Computed values

compound, space group, case, theory, remark, result
CuSiO3, "Pmma, no. 51", "Mg substitutional on Si, 25% Mg-doped", LDA+U, not the ground state, M_tot per cell 2.038 μ_B; maximum spin magnetic moment on a single atom 0.469 μ_B
RbFeS2, "Immm, no. 71", "Mg substitutional on Fe, 1 of 8 replaced", GGA-PBEsol, "doubtful: the moment doesn't fit the electron count, so bands are partly filled on this k-mesh", M_tot per cell 4.121 μ_B; maximum spin magnetic moment on a single atom 2.818 μ_B
Hf2TiS2Se4, "P-3m1, no. 164", "vanadium substitutional on Hf, 1 of 8 replaced", HSE06+D3(BJ), -, M_tot per cell 1.551 μ_B; maximum spin magnetic moment on a single atom 1.781 μ_B
pyrite-type PbO2, Pa-3, "Ga substituting for Pb, 1 in 8", GGA-PBEsol, -, M_tot per cell 1.031 μ_B; maximum spin magnetic moment on a single atom 0.130 μ_B
AgTlGeF6, P312, "O substituting for F, 5.56% O", r²SCAN, -, M_tot per cell 1 μ_B; maximum spin magnetic moment on a single atom 0.379 μ_B
SrMoGeO5, "C2/c, no. 15", "neutral H interstitial, supercell of 32 atoms", GGA-PBEsol, -, M_tot per cell 7 μ_B; maximum spin magnetic moment on a single atom 1.112 μ_B
Mg3Zn5O8, Fmm2, "Cu substituting for Mg (site 2 of 2), 1 in 6", r2SCAN+D3(BJ), -, M_tot per cell 1 μ_B; maximum spin magnetic moment on a single atom 0.667 μ_B
BaTl2S2, "R-3m, no. 166", "Zn substitutional on Tl, 1 of 14 replaced", LDA, -, M_tot per cell 0.990 μ_B; maximum spin magnetic moment on a single atom 0.209 μ_B
ordered Rb0.5Na0.5MgBi, "P4mm, no. 99", "Li substitutional on Mg, 1 of 8 replaced", GGA-PBEsol, doubtful, M_tot per cell 0.310 μ_B; maximum spin magnetic moment on a single atom 0.043 μ_B
Na5InS4, P21/m, "Sn substituting for In, 1 in 4", r²SCAN, -, M_tot per cell 1 μ_B; maximum spin magnetic moment on a single atom 0.181 μ_B
TlFeF6, "R-3, no. 148", "neutral Li interstitial, supercell of 32 atoms", TASK, -, M_tot per cell 19 μ_B; maximum spin magnetic moment on a single atom 4.301 μ_B
ordered In0.25Al0.75P0.75As0.25, "C2, no. 5", "neutral vacancy on the Al sublattice (next to 1 As and 3 P), supercell of 48 atoms", r²SCAN, -, M_tot per cell 1 μ_B; maximum spin magnetic moment on a single atom 0.191 μ_B
TiSi4C5, Cm, "P substituting for Si (site 4 of 4), 1 in 12", LDA, doubtful, M_tot per cell 0.000 μ_B; maximum spin magnetic moment on a single atom 0.000 μ_B
MgCd2SeTe2, P1, "Sb substituting for Se (next to 2 Cd and 2 Mg), 1 in 6", r²SCAN, -, M_tot per cell 1 μ_B; maximum spin magnetic moment on a single atom 0.342 μ_B
MnSn4Te5, "I4, no. 79", "neutral vacancy on the Te sublattice (next to 2 Mn and 4 Sn), supercell of 30 atoms", GGA-PBEsol, "not the ground state; doubtful: the moment doesn't fit the electron count, so bands are partly filled on this k-mesh", M_tot per cell 13.81 μ_B; maximum spin magnetic moment on a single atom 4.353 μ_B
ZnO, F-43m, "Pt substituting for Zn, 1 in 16", mTASK, doubtful, M_tot per cell 2.031 μ_B
Ga6PAs3Sb2, C222, "neutral Sb vacancy, 24-atom cell", LDA, doubtful, M_tot per cell 0.000 μ_B; maximum spin magnetic moment on a single atom 0.000 μ_B
Ruddlesden–Popper Ca3Mn2O7, "Cmc21, no. 36", "H substitutional on O (site 3 of 4), 1 of 28 replaced", r2SCAN+rVV10, not the ground state, M_tot per cell 25 μ_B; maximum spin magnetic moment on a single atom 2.854 μ_B
Cs2RbOCl, "Cmcm, no. 63", "P substitutional on O, 1 of 6 replaced", LDA, -, M_tot per cell 1 μ_B; maximum spin magnetic moment on a single atom 0.313 μ_B
CaMgTi2O6, R3, "Ag substituting for Mg, 1 in 4", LDA, doubtful, M_tot per cell 0.000 μ_B; maximum spin magnetic moment on a single atom 0.000 μ_B
MgTa2O6, "P42/mnm, no. 136", "Ag substitutional on Mg, 1 of 4 replaced", LDA, doubtful, M_tot per cell 0.333 μ_B; maximum spin magnetic moment on a single atom 0.146 μ_B
rock-salt CdS, Fm-3m, "C substituting for S, 1 in 16", r²SCAN, doubtful, M_tot per cell 2 μ_B; maximum spin magnetic moment on a single atom 0.561 μ_B
ScIn2GaO6, Cm, "neutral In vacancy (site 2 of 2), 30-atom cell", GGA-PBEsol, -, M_tot per cell 3 μ_B; maximum spin magnetic moment on a single atom 0.557 μ_B
NiB2SiO6, "R-3, no. 148", "Fe substitutional on Ni, 1 of 7 replaced", GGA-PBEsol, -, M_tot per cell 16 μ_B; maximum spin magnetic moment on a single atom 3.602 μ_B
Cu3N, "Pm-3m, no. 221", "W substitutional on Cu, 1 of 24 replaced", SOGGA, "doubtful: the moment doesn't fit the electron count, so bands are partly filled on this k-mesh", M_tot per cell 1.446 μ_B; maximum spin magnetic moment on a single atom 0.817 μ_B
CdZnGeO4, Cm, "N substituting for O (site 4 of 8), 12.5% N", GGA-PBEsol, doubtful, M_tot per cell 0.250 μ_B; maximum spin magnetic moment on a single atom 0.098 μ_B
Pt3Al, I4/mcm, "Mn substituting for Al, 1 in 8", GGA-PBEsol, -, M_tot per cell 4.172 μ_B; maximum spin magnetic moment on a single atom 3.764 μ_B
BaFe2F8, C2, "Cl substituting for F (site 2 of 4), 1 in 24", GGA-PBEsol, -, M_tot per cell 0.000 μ_B; maximum spin magnetic moment on a single atom 3.942 μ_B
PbTiO3, "C2/c, no. 15", "P substitutional on O (site 2 of 3), 1 of 24 replaced", r²SCAN, -, M_tot per cell 1 μ_B; maximum spin magnetic moment on a single atom 0.454 μ_B
tetragonal YNbO4, -, "Te substitutional on Nb, 1 of 10 replaced", r²SCAN, -, M_tot per cell 1 μ_B; maximum spin magnetic moment on a single atom 0.167 μ_B
HgSe, P42/mnm, "Ag substituting for Hg, 1 in 16", r²SCAN, doubtful, M_tot per cell 0.437 μ_B; maximum spin magnetic moment on a single atom 0.049 μ_B
C2NH8Br, "P21/m, no. 11", "Te substitutional on Br, 1 of 4 replaced", MVS, -, M_tot per cell 0.995 μ_B; maximum spin magnetic moment on a single atom 0.469 μ_B